6L WS₂ stack with AbA BcB CaC BcB CaC AbA stacking, stacking written from the bottom layer up, anion sites capitalized
functional: HSE06 on r2SCAN+rVV10 geometries
remark: not checked against measurements
share of the conduction band minimum on layer 5 from the bottom: 0.00 %
share of the conduction band minimum on layer 6 from the bottom: 0.00 %

6-layer MoS₂ in the AbA/BcB/AbA/BcB/CaC/BcB stacking order, stacking written from the bottom layer up, anion sites capitalized
functional: HSE06 on r2SCAN+rVV10 geometries
remark: not checked against measurements
share of the conduction band minimum on layer 5 from the bottom: 0.00 %
share of the conduction band minimum on layer 6 from the bottom: 0.00 %